| compound | space group | theory | result |
|---|---|---|---|
| PdPtAu2 | R3m | DFT-r2SCAN | DOS(EF) (with SOC) 0.53 per eV per atom |
| Bi4TaO8Cl | P4/mmm | DFT-r2SCAN | ΔE(VB1–VB2) 0.34 eV |